compound & space group & functional & result \\
\hline
LiSrPuSe3 & P21/m & r2SCAN+rVV10 & Bader volume averaged over Li sites 3.5 Å3; Bader volume averaged over Sr sites 20.0 Å3; Bader volume averaged over Pu sites 21.6 Å3; Bader volume averaged over Se sites 37.9 Å3 \\
ZrPtIn2 & Cmcm & DFT-r2SCAN & Zr 4d orbital occupancy per atom 3.0; barycentre of the filled part of the Zr 4d band referenced to the Fermi energy -2.23 eV; Pt 5d orbital occupancy per atom 8.9; barycentre of the filled part of the Pt 5d band referenced to the Fermi energy -4.05 eV; In 5s orbital occupancy per atom 1.0; barycentre of the filled part of the In 5s band referenced to the Fermi energy -6.78 eV \\
TlMoH2Cl8 & P-1 & r2SCAN+U+rVV10 & μ_0M_s 0.043 T \\
Sr2Ir3AgGa4 & P-4m2 & DFT-r2SCAN & Ga 4p orbital occupancy per atom 2.3; barycentre of the filled part of the Ga 4p band referenced to the Fermi energy -3.25 eV \\
ZrNiGe2 & P4/nmm & DFT-r2SCAN & stiffness coefficient c11 228 GPa; stiffness coefficient c12 87.3 GPa; stiffness coefficient c13 95.5 GPa; stiffness coefficient c33 182 GPa; stiffness coefficient c44 101 GPa; stiffness coefficient c66 100 GPa \\
Bi2NpMoO8 & C2/m & r2SCAN+U & energy above the convex hull 225 meV per atom; ρ_calc 8.16 g/cm^3 \\
PbCrPuO6 & P-31c & r2SCAN+U & net magnetic moment μ 0.44 μB/atom \\
Mg2PtAl6 & P-3m1 & DFT-r2SCAN & reflectance dip wavelength 490 nm; reflectance at the dip minimum 66 % \\